a-InGaZnO₄ obtained at a quenching rate of 270 K ps⁻¹, In atom (with a share of the trapped electrons; neighbours O at 2.08, 2.13 and 2.29 Å; nearest metal In at 3.08 Å; 1.74 Å from the defect) at an O vacancy (charge 0; the missing O was bonded to 2 In and 1 Ga; nearest metals In at 1.7 Å, In at 2.1 Å, Ga at 2.4 Å, Ga at 3.1 Å and Ga at 3.4 Å)
functional: HSE06 ΔSCF on r2SCAN geometries
remark: not checked against measurements; a learned potential made the glass; the structure isn't a minimum in HSE06
core-level In 3d binding-energy shift (relative to its element's mean in the defect-free film): -0.72 eV